1. Cu4AgAl5 in P4/mmm, -2.4% uniaxial strain along [110]: DFT-HSE06 (remark: doubtful) energy relative to the unstrained cell 2.311 meV/atom
2. Mg₂ZnO₃ in I4/mmm, #139, biaxially strained by -1% in the (100) plane: DFT (LDA) energy relative to the unstrained cell 2.285 meV/atom, mean in-plane stress, positive in tension -3.947 GPa
3. Pd₂Cu₂Ag₃ in Cm, #8, biaxially strained by +3% in the (010) plane: EAM (force field) energy relative to the unstrained cell 5.314 meV/atom, mean in-plane stress, positive in tension 1.546 GPa
4. YBO₂Se in Cmc2₁, #36, +2.4% uniaxial deformation along [010]: MACE-MPA-0+D3(BJ) (machine-learned potential) energy relative to the unstrained cell 1.345 meV/atom, uniaxial stress, positive in tension 0.914 GPa
5. Li2O in Pnma, -1.5% biaxial strain in the (100) plane: rigid-ion Morse (force field) energy relative to the unstrained cell 2.485 meV/atom, mean in-plane stress, positive in tension -3.539 GPa
6. Y₂In₄O₉ in Cm, #8, biaxially strained by +2% in the (001) plane: PET-MAD-S 1.6 (machine-learned potential) energy relative to the unstrained cell 8.780 meV/atom, mean in-plane stress, positive in tension 5.326 GPa
7. La₃Ni₂Sn₇ in Cmmm, #65, -2.4% uniaxial deformation along [010], cell otherwise fixed: DFT-r2SCAN (remark: doubtful) energy relative to the unstrained cell 6.707 meV/atom
8. Pd₆AuCu in P4/mmm, #123, -1.2% uniaxial deformation along [001]: DFT-PBEsol energy relative to the unstrained cell 0.696 meV/atom, uniaxial stress, positive in tension -1.183 GPa
9. Fe₁₃Ge₃ in Pm-3m, #221, +1.5% uniaxial deformation along [110], cell otherwise fixed: CHGNet 0.3.0 (machine-learned potential) energy relative to the unstrained cell 1.222 meV/atom, uniaxial stress, positive in tension 2.302 GPa
10. Co₄Pt₃Mn₂ in C2/m, #12, biaxially strained by -1.2% in the (001) plane: DFT-r2SCAN (remark: doubtful) energy relative to the unstrained cell 1.921 meV/atom, mean in-plane stress, positive in tension -1.567 GPa
11. ordered Cd₀.₂₅Hg₀.₇₅S in P-43m, #215, biaxially strained by -3% in the (110) plane: DFT-r2SCAN energy relative to the unstrained cell 11.76 meV/atom, mean in-plane stress, positive in tension -2.305 GPa
12. CsAlAsH in P3m1, #156, biaxially strained by +2.4% in the (0001) plane: PET-OMat-S+D3(BJ) (machine-learned potential) energy relative to the unstrained cell 6.669 meV/atom, mean in-plane stress, positive in tension 1.768 GPa
13. TaNbN in Cm, -0.75% biaxial strain in the (001) plane: DFT-PBEsol (remark: doubtful) energy relative to the unstrained cell 2.102 meV/atom
14. Co3Pd5 in P4/mmm, +3% biaxial strain in the (001) plane, other dimensions held: DFT-PBEsol energy relative to the unstrained cell 30.38 meV/atom, mean in-plane stress, positive in tension 11.31 GPa
15. Sr₂MgH₆ in P-3m1, #164, +1% uniaxial deformation along [11-20]: mBEEF energy relative to the unstrained cell 0.251 meV/atom, uniaxial stress, positive in tension 0.807 GPa
16. BaAg₂GeSSe₃ in Cm, #8, -1.5% uniaxial deformation along [100]: SevenNet-0 (machine-learned potential) energy relative to the unstrained cell 0.306 meV/atom, uniaxial stress, positive in tension -0.247 GPa